According to PBEsol+DMFT, La2MnSn (#160) (remark: not the ground state) has a maximum dynamically screened moment of a d shell in the paramagnetic state of 3.610 μ_B and a highest instantaneous on-site magnetic moment of the d electrons of 3.739 μ_B.
According to r2SCAN, GeYZn2 (#123) (+2.4% biaxial strain in the (001) plane) has an electronic DOS in a window of about ±0.2 eV centered on the Fermi energy of 0.279 states/eV per atom, a ⟨vF⟩ of 9.516 10⁵ m/s, an E(ε) − E(0) of 12.36 meV/atom and a mean in-plane normal stress in the tension-positive convention of 4.205 GPa.
According to r2SCAN+D3(BJ), carbon dioxide (#167) (at 2 GPa) has a minimum optical phonon frequency ω_min at the Γ point (imaginary modes negative) of 43.17 cm^-1.
At the HSE06 level, Na2LiAc3Sb3H3 (R32) (remark: doubtful: it includes the strain energy of another functional's geometry) shows a ΔE_mix vs. P3m1 LiAcSbH and P3m1 NaAcSbH of 1.889 meV/atom.
At the r2SCAN level, NiPt7 (#225) (-1% biaxial strain in the (001) plane) (remark: doubtful: the differences between the cells may be largely numerical noise or rounding; without LO-TO splitting) shows a highest phonon wavenumber at q = 0 (without LO–TO splitting) of 210 cm^-1.
At the HSE06 level, MoCu6Al (P4/mmm) shows a formation energy of 0.12 eV atom⁻¹.
At the r2SCAN-L level, CN5Nb5Ti (#156) shows an electronic DOS in a window of about ±0.4 eV centered on the Fermi energy of 0.434 states/eV per atom.
At the r2SCAN level, strontium indate (#62) (-1% biaxial strain in the (010) plane) shows a distance from indium to the furthest atom in its first coordination sphere of 2.249 Å and a lattice strain perpendicular to the (010) planes of 0.663 %.
According to PET-OMat-S (machine-learned potential), MgPd2Pt (#123) (+1% biaxial strain in the (001) plane) has an E(ε) − E(0) of 0.821 meV/atom and a mean in-plane normal stress in the tension-positive convention of 0.744 GPa.
According to LDA, SrMg2TeO6 (R-3) (at 2.5 GPa) has a V/N of 12.2 Å3/atom.
According to LDA, FeRh2In (R-3m) (remark: not the ground state) has a calculated energy gap of 0.00 eV.
At the LDA level, L12 NiPt3 shows an electronic DOS in a window of about ±0.2 eV centered on the Fermi energy of 1.610 states/eV per atom, a ⟨vF⟩ of 2.892 10⁵ m/s and a maximum site-projected spin moment of 0.609 μ_B.
According to revPBE0, CoF6Mn (#148) (remark: not the ground state) has a magnetic moment per atom of 0.75 μB per atom.
According to HSE06, GeLiP (#156) has a calculated smallest valence-to-conduction band gap at the same k-point of 2.359 eV.
At the LDA level, SrAg5 (P6/mmm) (+3% biaxial strain in the (11-20) plane, other dimensions held) shows an electronic DOS in a window of about ±0.2 eV centered on the Fermi energy of 0.403 states/eV per atom.
According to PET-OMAD-S (machine-learned potential), AsCa2P7 (#1) has a formation energy of -0.47 eV atom⁻¹.